Simulation summary

We ran LDA on FeNi2Ge in Fm-3m and found that its volume is 11 Å³ per atom.

When C6H4Se4 in P21/c, #14 is calculated with HSE06+D3, the volume is 16 Å³ per atom.